Simulation summary

Rb<sub>2</sub>Cs<sub>2</sub>PCl in R-3m | PET-MAD-S 1.6 (machine-learned potential) | elastic constant C44 6.82 GPa | Poisson's ratio (Hill average) 0.276 | longitudinal speed of sound in a polycrystal 2.491 km/s | transverse speed of sound in a polycrystal 1.385 km/s | elastic Debye temperature 128.4 K
AgCuIn in R3m | PET-OMAD-S (machine-learned potential) | elastic constant C44 41.09 GPa | Poisson's ratio (Hill average) 0.358 | longitudinal speed of sound in a polycrystal 3.704 km/s | transverse speed of sound in a polycrystal 1.742 km/s | elastic Debye temperature 227.2 K
Mg<sub>2</sub>SnSiN<sub>4</sub> in I-4 | SevenNet-0 (machine-learned potential) | elastic constant C44 111.6 GPa
In<sub>2</sub>Ga<sub>3</sub>AlP<sub>6</sub> in P3m1 | GFN1-xTB (tight binding) | elastic constant C44 27.97 GPa | Poisson's ratio (Hill average) 0.295 | Vickers hardness (empirical estimate) 5.124 GPa | longitudinal speed of sound in a polycrystal 5.497 km/s | transverse speed of sound in a polycrystal 2.965 km/s | elastic Debye temperature 344.7 K